Computed values

1. Ba2HoTaO6 [Fm-3m], (110) surface, 5.9 Å film: HSE06 largest spin moment on one atom 3.912 μB
2. UAsS (100) surface [P4/nmm], 5.7 Å thick film: SevenNet-l3i5 (machine-learned potential) surface energy 1.16 J/m²
3. Sc5SiTe4 [I4/m], (100) surface, 4.5 Å film: r²SCAN mean distance to the nearest neighbour 2.761 Å, distance between the film's outermost nuclei 4.199 Å, shortest distance between two atoms 2.663 Å
4. ordered MoS$_{0.5}$SeTe$_{0.5}$ [Cm], two-dimensional crystal, 3 monolayers: r²SCAN+D3(BJ) cleavage energy 0.50 J/m²
5. La5Ag4Cu [P4/mmm], (101) surface, 10.8 Å film: r²SCAN density of states within about 0.2 eV of the Fermi level 0.782 states/eV per atom
6. CdPbO3 [R-3]: MACE-MPA-0 (machine-learned potential) energy of formation -1.11 eV per atom
7. Y$_{3}$FeAl$_{3}$Sn$_{2}$ intermetallic [P$\bar{6}$2m], neutral missing Al atom, 27-site supercell, all Δμ = 0 relative to the elemental phases: HSE06 (remark: doubtful: it includes the strain energy of another functional's geometry) defect formation energy 2.58 eV
8. CeCuAl [P-62m]: rMS-RPBEl (remark: doubtful) volume 19.7 Å³ per atom